indium gallium oxide (amorphous, 2 In per 1 Ga), O atom (bonded to 1 In and 2 Ga at 1.83 to 2.21 Å), defect-free, melt-quenched sample 4 by LAK on r²SCAN geometries (remark: such values missed their lab check; a learned potential made the glass) -> ¹⁷O quadrupole coupling constant (C_Q) 4.53 MHz
Hf (P63/mmc), Rh migration by the vacancy mechanism, on Hf's site, paired with a vacancy of Hf by r²SCAN -> m_Rh, lowest-energy state 0 μB, ΔV_rel (ground state) -15.4 Å^3, shortest Rh–Hf interatomic distance in the most stable configuration 2.62 Å
Sb substitutional at the S site of freestanding single-layer 1T-ZrS₂ by HSE06 (remark: such sites, shapes and spins missed their lab check) -> total magnetic moment (spin only) in charge state 0 1 μB, shortest Sb–Zr interatomic distance at charge 0 2.97 Å, Bader partial charge on the Sb atom, cell charge 0 -0.59 e, total magnetic moment (spin only) in charge state -1 0.0 μB, shortest Sb–Zr interatomic distance at charge -1 2.86 Å, Bader partial charge on the Sb atom, cell charge -1 -0.93 e
fluorinated β-Ga₂O₃(010) with 11.6 F/nm², ligand transfer F* + SiCl2(CH3)2 → Cl* + SiFCl(CH3)2, which hands Cl to a top Ga atom (originally bonded to 3 F and 2 O), 1.37 nm² surface cell by ωB97M-V//r²SCAN+rVV10 (remark: not checked against measurements; the surface is metastable, as it has a lower form) -> energy of the most stable bound state found, relative to the separated reactants -1.93 eV
diffusion of the interstitial C along the coincidence interface of Al3Sc(111) with Ti(0001), near-coincidence match 1:4, rotated through 0°, Ti layer strained in plane by -1.6% and -1.6% by RPBE (remark: the same calculation in r2SCAN missed its lab check; an idealized interface; the defect probably lies lower away from the interface) -> ΔE_seg (reference: same defect in bulk Al₃Sc, negative = segregation favored) -1.29 eV
rhombohedral GeTe (R3m), polar rhombohedral phase, tension in the [101̄1̄] direction, other stresses zero by r²SCAN -> true stress σ at a tensile strain of 7.5% 1.49 GPa, true stress σ at a tensile strain of 8.8% 1.56 GPa, true stress σ at a tensile strain of 10% 1.52 GPa, true stress σ at a tensile strain of 12.5% 1.48 GPa
C_O-H complex near the a-Al₂O₃/a-InGaZn₄O₇ interface, 0.3 Å from interface 1 on the amorphous Al₂O₃ side by HSE06 (remark: one site in one model; includes a wider rearrangement of the stack; this method missed its lab check) -> (+3/+1) charge transition level above the a-InGaZn₄O₇ VBM 2.33 eV
HfZrO₄ (P2₁), Au_Hf center, chemically ordered alloy by DD-RSH-CAM -> distance between Au and its nearest neighbor O in the +1 charge state 1.96 Å, off-centre displacement of the Au atom at charge +1 0.33 Å, distance between Au and its nearest neighbor O in the 0 charge state 1.99 Å, off-centre displacement of the Au atom at charge 0 0.28 Å, distance between Au and its nearest neighbor O in the -1 charge state 1.98 Å, off-centre displacement of the Au atom at charge -1 0.25 Å